First-principles data

r2SCAN gives RhSi (011) (space group Pnma, no. 62) (remark: on (011), C next to Rh, O to Si) a barrier to splitting adsorbed CO2 in r2SCAN of 0.73 eV.